Computed values

When gaseous GaMe2(NC4H8) (name: dimethyl(pyrrolidino)gallium) is calculated with G0W0@ωB97X-D3(BJ)//ωB97X-D3(BJ) (remark: not checked against measurements), the binding energy of occupied level 8, counted from the highest, with levels of like energy grouped is 13.8 eV, the binding energy of occupied level 9, counted from the highest, with levels of like energy grouped is 14.0 eV, the binding energy of occupied level 10, counted from the highest, with levels of like energy grouped is 14.7 eV, the binding energy of occupied level 11, counted from the highest, with levels of like energy grouped is 16.0 eV, the binding energy of occupied level 12, counted from the highest, with levels of like energy grouped is 16.6 eV and the binding energy of occupied level 13, counted from the highest, with levels of like energy grouped is 18.9 eV.
We ran G0W0@ωB97X-D3(BJ)//ωB97X-D3(BJ) on gaseous Te(SMe)2 (name: bis(methanethiolato)tellurium) (remark: not checked against measurements) and found that its binding energy of occupied level 8, counted from the highest, with levels of like energy grouped is 17.9 eV, its binding energy of occupied level 9, counted from the highest, with levels of like energy grouped is 20.3 eV, its binding energy of occupied level 10, counted from the highest, with levels of like energy grouped is 21.6 eV, its binding energy of occupied level 11, counted from the highest, with levels of like energy grouped is 24.1 eV and its binding energy of occupied level 12, counted from the highest, with levels of like energy grouped is 24.4 eV.
We ran G0W0@ωB97X-D3(BJ)//ωB97X-D3(BJ) on gaseous SnH3(SMe) (name: trihydrido(methanethiolato)tin) (remark: not checked against measurements) and found that its binding energy of occupied level 8, counted from the highest, with levels of like energy grouped is 20.4 eV and its binding energy of occupied level 9, counted from the highest, with levels of like energy grouped is 24.2 eV.
When gaseous [AlMe2Cl]2 (name: chlorodimethylaluminium dimer) is calculated with G0W0@ωB97X-D3(BJ)//ωB97X-D3(BJ) (remark: not checked against measurements), the binding energy of occupied level 8, counted from the highest, with levels of like energy grouped is 13.8 eV, the binding energy of occupied level 9, counted from the highest, with levels of like energy grouped is 14.0 eV, the binding energy of occupied level 10, counted from the highest, with levels of like energy grouped is 14.4 eV, the binding energy of occupied level 11, counted from the highest, with levels of like energy grouped is 15.3 eV, the binding energy of occupied level 12, counted from the highest, with levels of like energy grouped is 21.9 eV and the binding energy of occupied level 13, counted from the highest, with levels of like energy grouped is 25.3 eV.
When gaseous GaH2(NHtBu) (name: (tert-butylamido)dihydridogallium) is calculated with G0W0@ωB97X-D3(BJ)//ωB97X-D3(BJ) (remark: not checked against measurements), the binding energy of occupied level 8, counted from the highest, with levels of like energy grouped is 14.9 eV, the binding energy of occupied level 9, counted from the highest, with levels of like energy grouped is 15.3 eV, the binding energy of occupied level 10, counted from the highest, with levels of like energy grouped is 15.8 eV, the binding energy of occupied level 11, counted from the highest, with levels of like energy grouped is 16.2 eV, the binding energy of occupied level 12, counted from the highest, with levels of like energy grouped is 18.4 eV and the binding energy of occupied level 13, counted from the highest, with levels of like energy grouped is 22.4 eV.
When gaseous GaMe3(OH2) (name: aquatrimethylgallium) is calculated with G0W0@ωB97X-D3(BJ)//ωB97X-D3(BJ) (remark: not checked against measurements), the binding energy of occupied level 8, counted from the highest, with levels of like energy grouped is 21.2 eV, the binding energy of occupied level 9, counted from the highest, with levels of like energy grouped is 21.7 eV, the binding energy of occupied level 10, counted from the highest, with levels of like energy grouped is 24.7 eV and the binding energy of occupied level 11, counted from the highest, with levels of like energy grouped is 33.7 eV.